Calculated properties

c-BN, vacant boron site (Vac_B), net spin moment: 2 μB for charge +1, 3 μB for charge 0, metastable defect configuration for charge +1; HISS (remark: may be a broken-symmetry spin state; such values missed their lab check); vertical emission energy if radiative (electron capture at charge +1): 5.49 eV; vertical photoionization energy (electron release from charge 0): 6.30 eV; vertical emission energy if radiative (hole capture at charge 0): 0.35 eV; vertical photoionization energy (hole release from charge +1): 1.16 eV
α-quartz SiO2 (space group No. 154), fluorine-carbon pair (F_O–C_O), net magnetization 1 μB (q = 0), 0 μB (q = -1); HSE06 (remark: such values missed their lab check); emission width at 0 K (electron capture at charge 0): 0.69 eV; emission width at 0 K (hole capture at charge -1): 0.69 eV
bare TiN(100) surface, C atom (bonded to 2 H, N and C; C-N 1.48 Å, C-C 1.52 Å; one of 3 alike) of intact adsorbed Hf(NEtMe)4, at a coverage of 0.56/nm²; r2SCAN on r2SCAN+rVV10 geometries (remark: the hole is probably overscreened in this small cell); Bader charge of C (with the core hole, counting its charge): -0.77 e; adsorbate's gain of Bader electrons with the core hole (which overstates the charge transfer): 0.53
surface-hydroxylated (0001) α-Al2O3 (areal density of bridging OH = 15.3 nm⁻²), Sn atom (bonded to 2 Cl, and to O of the surface) of intact adsorbed SnCl2, at a coverage of 0.73/nm²; r2SCAN on r2SCAN+rVV10 geometries; Bader charge of Sn (ground state): 1.34 e; Bader charge of Sn (with the core hole, counting its charge): 1.75 e; adsorbate's gain of Bader electrons with the core hole (which overstates the charge transfer): 0.28
amorphous Ga2O3 (a-Ga2O3), Ga atom (neighbours O at 1.84, 1.88, 1.92 and 1.99 Å; nearest metal Ga at 2.72 Å; 1.82 Å from the defect) at an O vacancy with one H 2.5 Å away (charge 0; as H on metal; the missing O was bonded to 3 Ga; the metals nearest to the vacant site are Ga at 1.8 Å, Ga at 1.8 Å, Ga at 2.5 Å, Ga at 3.1 Å and Ga at 3.4 Å); HSE06 on r2SCAN geometries (remark: not checked against measurements; a learned potential made the glass; this method's Ga and In couplings were 30 to 70% too small in two measured radicals; the isotropic part lacks core polarization; this form is never the stable one in HSE06); isotropic ⁶⁹Ga hyperfine coupling: 332 MHz; principal ⁶⁹Ga hyperfine value (smallest in size): 308 MHz; principal ⁶⁹Ga hyperfine value (middle in size): 311 MHz; principal ⁶⁹Ga hyperfine value (largest in size): 376 MHz
wurtzite AlN (space group No. 186), gold substituting for aluminum (Au_Al), net magnetization 2 μB (q = +2), 3 μB (q = +1); DD-r2SCAN (remark: such values missed their lab check); emission width at 0 K (electron capture at charge +2): 0.47 eV
initially bare monoclinic WO3(001), after adsorbing 3.7 HBr per nm², reaction HBr(g) → HBr(surface, split or whole), 1.08 nm² cell; RPBE//r2SCAN+rVV10 (remark: not checked against measurements); mean reaction energy (from zero up to this coverage): 0.07 eV; mean reaction energy (from 2.8 per nm² up to this coverage): 0.23 eV
wurtzite ZnO, hydrogen-tin pair (H_i–Sn_Zn), net spin moment: 0 μB for charge +3, 1 μB for charge +2, metastable defect configuration for charge +3; HSE06 (remark: one charge is never the lowest (negative U); the pair isn't bound at some charges; such values missed their lab check); relaxation energy (charge +3, from the geometry of charge +2): 2.05 eV